First-principles data

rutile hafnia(001) surface [#136], thickness t = 9.6 Å
functional: r²SCAN
electron affinity χ: 1.73 eV
experimental value: HfO2 (phase not stated): electron affinity = 2.5 eV

CdHg₄ZnSe₆(010) surface [#8], thickness t = 12.8 Å
functional: PBEsol
surface formation energy: 0.20 J m⁻²

LaCu4Ni [Cmmm]
functional: PBEsol
density of states N(E) averaged over approximately EF ± 0.4 eV: 0.532 states/eV per atom
ΔH_mix relative to LaNi₅ (P6/mmm) and LaCu₅ (P6/mmm): -19.19 meV atom⁻¹

Hf₂Ta₃C₅ [#12]
functional: PBEsol
density of states N(E) averaged over approximately EF ± 0.4 eV: 0.272 states/eV per atom

Ag₄Zn₂Si₂S₅O₃ [#1]
functional: PBEsol
formation enthalpy: -0.86 eV atom⁻¹

CoNi₂Si₆(001) surface [#71], thickness t = 17.0 Å
functional: PBE
WF: 4.76 eV

HfMoWTiO₈ [#47]
functional: MS2
remark: doubtful: it includes the strain energy of another functional's geometry
formation enthalpy: -2.58 eV atom⁻¹

Ti2NbN3 [I4/mmm], (001) surface, 19.2 Å film
functional: PBE
remark: doubtful: it includes the strain energy of another functional's geometry
surface formation energy: 1.20 J m⁻²

InGaSbAs(112̄0) surface [#156], thickness t = 6.6 Å
functional: PBE
average nearest-neighbor distance: 2.575 angstrom
slab thickness between the outermost nuclei: 4.899 angstrom
minimum interatomic distance: 2.453 angstrom

niobium diarsenide(100) surface [#12], thickness t = 4.1 Å
functional: PBE
WF: 5.02 eV

MgSnN2 [R3m], neutral Sn vacancy, 64-atom cell
functional: r²SCAN+D3(BJ)-ATM
cell spin magnetic moment: 4 Bohr magnetons
highest spin magnetic moment among all atomic sites: 1.084 Bohr magnetons

HfTiSi₂(010) surface [#26], thickness t = 10.3 Å
functional: r²SCAN+D3(BJ)-ATM+SOC
WF: 3.98 eV

ZnCdCu2F8 [I422]
functional: PBE
crystallographic density Dx: 5.259 g/cm^3
average nearest-neighbor distance: 1.986 angstrom
lattice parameter a: 5.314 angstrom
unit-cell parameter c: 10.22 angstrom
average distance d_avg from Cd to the 8 nearest atoms: 2.355 angstrom
average distance d_avg from Zn to the 8 nearest atoms: 2.232 angstrom

Ag₂CuAl₉ [#123], neutral B interstitial, supercell of 24 atoms
functional: r²SCAN
remark: doubtful
density of states N(E) averaged over approximately EF ± 0.4 eV: 0.333 states/eV per atom

Ga₄AlIn₃O₁₂ [#146]
functional: PBE
ΔH_mix relative to GaAlO₃ (R3̄) and GaInO₃ (R3̄): 26.20 meV atom⁻¹

Ti4Nb3Al9 [P4/mmm]
functional: PBEsol
density of states N(E) averaged over approximately EF ± 0.4 eV: 0.636 states/eV per atom